Calculated properties

[transition-state theory on PBEsol with r2SCAN+rVV10's prefactor] one Al adatom at the A step of Au(111), the step with a square microfacet (remark: the same calculation in r2SCAN+rVV10 missed its lab check on barriers; the adatom is metastable, as it's lower once it enters or rearranges the surface): hop frequency per pathway on the terrace at 25 °C = 1.3e+11 s⁻¹
[transition-state theory on PBEsol] Zn/Pd(111) (single adatom, B step, triangular microfacet) (remark: the same calculation in r2SCAN+rVV10 missed its lab check on barriers; the program warned about an electronic state; only a scale, as the barrier is under 3 kT): hop frequency per pathway on the terrace at 250 °C = 1.4e+11 s⁻¹, hop frequency per pathway on the terrace at 400 °C = 2.5e+11 s⁻¹
[transition-state theory on PBEsol with r2SCAN+rVV10's prefactor] one Hf adatom at the A step of Cu(111), the step with a square microfacet (remark: the same calculation in r2SCAN+rVV10 missed its lab check on barriers; the adatom is metastable, as it's lower once it enters or rearranges the surface; only a scale, as the barrier is under 3 kT): hop frequency per pathway on the terrace at 25 °C = 1.3e+11 s⁻¹, hop frequency per pathway on the terrace at 100 °C = 2.1e+11 s⁻¹, hop frequency per pathway on the terrace at 250 °C = 3.6e+11 s⁻¹, hop frequency per pathway on the terrace at 400 °C = 4.8e+11 s⁻¹